Q: What does DFT-r2SCAN give for the oxygen–fluorine complex (O_i–F_i) in alpha-germanium (at the measured lattice, charge +1, Cs symmetry, local vibrational mode: the 2nd highest of 4)?
A: The ν_harm is 543 cm⁻¹, the vibrational wavenumber in the harmonic approximation using a cell with 64 sites and a single k point is 546 cm⁻¹ and the harmonic vibrational frequency with ¹⁸O substituted for ¹⁶O at the defect O atom is 523 cm⁻¹.

Task: estimate the rev-vdW-DF2 result for the band of the scissor of NH2 bonded to Hf (mixed with the scissor of NH2 bonded to Al; 3 modes per cell) at the reacting site before the step N-H* + N-Hf(NH2)3* → (N)2Hf(NH2)2* + NH3 (earlier: HfCl4 binds at N-H and loses Cl as HCl, then NH3 replaces the grafted group's Cl with NH2, releasing HCl (three times)) on (10-10) surface of AlN with one NH2 group bonded to each outermost aluminum and one hydrogen atom to each outermost nitrogen (in-plane cell area of 0.9 nm²).
Answer: intensity-weighted band center in the harmonic approximation 1500 cm⁻¹

Q: What does DFT-r2SCAN give for the hydrogen–fluorine complex (H_i–F_O) in alpha-quartz germanium(IV) oxide (space group P3_121, #152) (charge 0, C1 symmetry, local vibrational mode: the 3rd highest of 3, a bend or wag of H across its bond to Ge, in a phonon gap) (remark: its lab check passed, but had no case like this; may lie within the host's longitudinal optical band)?
A: The ν_harm is 647 cm⁻¹.

Task: estimate the rev-vdW-DF2 result for the band of the O-H stretch of OH bonded to Si (one mode per cell) at the reacting site after the step O-H* + HfCl4 → O-HfCl3* + HCl on α-quartz SiO2(10-10) with 7.6 vicinal silanols per nm² (1.3 nm² cell) (remark: such values missed their lab check in r2SCAN+rVV10; the product may have lower forms).
Answer: ν̃_harm 3661 cm⁻¹

Task: estimate the rev-vdW-DF2 result for the band of the antisymmetric Al-O stretch of O bonded to three Al (one mode per cell) at the reacting site after the step O-SiMe3* + Al2Me6 → O-Al2Me5* + SiMe4 (earlier: SiMe3(NMe2) binds at O-H and loses NMe2 as HNMe2) on hydroxylated α-Al2O3(0001), with 15.3 bridging OH per nm² (1.4 nm² cell) (remark: such values missed their lab check in r2SCAN+rVV10; the product may have lower forms).
Answer: ν̃_harm 760 cm⁻¹

Task: estimate the rev-vdW-DF2 result for the band of the Ir-O stretch of O bonded to Ir and Mo (one mode per cell) at the reacting site after the step MoO2Cl* → MoO2* + Cl* (earlier: MoO2Cl2 dissociates at its bond to Cl) on Ir(111) with no preadsorbed species (in-plane cell area of 1.0 nm²) (remark: such values missed their lab check in r2SCAN+rVV10; the product may have lower forms).
Answer: ν̃_harm 351 cm⁻¹

Q: What does DFT-PBEsol give for the band of the rock of CH3 bonded to Si (the highest in wavenumber of 3 such; 3 modes per cell) at the reacting site after the step O-H* + SiMe3(NMe2) → O-SiMe3* + HNMe2 on β-Si3N4(0001) with 6.0 OH and 6.0 NH per nm² (1.5 nm² cell) (remark: such values missed their lab check in r2SCAN+rVV10; the product may have lower forms)?
A: The intensity-weighted band center in the harmonic approximation is 835 cm⁻¹.

Q: What does HSE06 at r2SCAN's lattice give for the boron–boron complex (B_Mg–B_Mg) in periclase (magnesium monoxide) (charge +2, Ci symmetry, local vibrational mode: the 2nd highest of 8, shared by the defect's B and B) (remark: its lab check passed, but had no case like this)?
A: The ν_harm is 1242 cm⁻¹.

Task: estimate the r2SCAN+rVV10 result for a gain peak (mostly the antisymmetric C-H stretch of CH3 bonded to Si; the higher in wavenumber of 2 such) in the infrared difference spectrum (after less before, reacting groups only, field normal to the surface, 20 cm-1 line width) of the step O-H* + SiMe3(NMe2) → O-SiMe3* + HNMe2 on hydroxylated bixbyite-type Y2O3(111) (3.1 bridging OH nm⁻²) (in-plane cell area of 1.9 nm²) (remark: such values missed their lab check in r2SCAN+rVV10; the product may have lower forms).
Answer: ν̃_harm 3084 cm⁻¹

Q: What does rev-vdW-DF2 give for the band of the C-O stretch of O bonded to C and two Mo (the highest in wavenumber of 3 such; one mode per cell) at the reacting site after the step Ru(dmbd)(CO)3 → Ru(dmbd)(CO)2* + CO* (dmbd = 2,3-dimethylbutadiene) on Mo(110) with no preadsorbed species (in-plane cell area of 1.1 nm²) (remark: such values missed their lab check in r2SCAN+rVV10; the product may have lower forms)?
A: The ν̃_harm is 1309 cm⁻¹.

Task: estimate the DFT-PBEsol result for the band of the Hf-O stretch of OH bonded to Hf (one mode per cell) at the reacting site before the step O-H* + TaCl5 → O-TaCl4* + HCl on hydroxylated monoclinic HfO2(-111), with 2.3 terminal OH and 2.3 bridging OH per nm² (1.3 nm² cell) (remark: such values missed their lab check in r2SCAN+rVV10; less sure, as it couples to atoms that were held).
Answer: ν̃_harm 513 cm⁻¹

Task: estimate the rev-vdW-DF2 result for the band of the antisymmetric C-H stretch of CH3 bonded to N (the highest in wavenumber of 3 such; 2 modes per cell) at the reacting site after the step Hf(NMe2)4 → Hf(NMe2)3* + NMe2* on bare GaN(10-10) (1.0 nm² cell) (remark: the product may have lower forms).
Answer: intensity-weighted band center in the harmonic approximation 3052 cm⁻¹